Calculated properties

crystal; space group; system; method; remark; result
SnH4; Cmcm, no. 63; -; r2SCAN+rVV10; -; electronic density of states near the Fermi level (within about 0.2 eV) 0.132 states/eV per atom
Gd2AuSb4; P-4m2, no. 115; -; PW91; -; "electronic density of states near the Fermi level (within about 0.2 eV) 0.441 states/eV per atom; electron spin polarization in an energy window around EF -3.40 %; maximum atom-resolved spin moment 7.103 Bohr magnetons"
CuBiO3; R-3c; at 6 GPa; GGA-PBEsol; doubtful; electronic density of states near the Fermi level (within about 0.2 eV) 0.300 states/eV per atom
CsInSn2O6; P4/mmm, no. 123; -; GGA-PBE; doubtful; electronic density of states near the Fermi level (within about 0.2 eV) 0.056 states/eV per atom